DFT results

compound & space group & method & result \\
\hline
CoTa3S6 & P6322 & r2SCAN & N(E$_F$) 0.32 per eV per atom \\
Ca2RuSbO6 & P21/c & r2SCAN & effective mass of electrons 25.00 mₑ \\